Calculated properties

Formula & Space group & Theory & Result \\
\hline
TiBr2F & P42/mmc, No. 131 & r2SCAN+rVV10 & computed band gap 0.47 eV \\
RbKMnF6 & F-43m, No. 216 & r2SCAN+U & computed band gap 4.08 eV \\
Be3P2 & P-4m2, No. 115 & AFQMC on cohesion (against r2SCAN+rVV10) & correction by AFQMC to the cohesive energy -0.21 eV per atom \\
LuNi2Al & F-43m & r2SCAN & density 8.86 g/cm³; energy above competing phases 464 meV/atom; cohesive energy 4.45 eV/atom; states at Fermi level 0.80 per eV per atom \\